With r²SCAN, we obtain for tetragonal LiAgB2S4 (space group I-4, #82) a compression modulus of 86 GPa.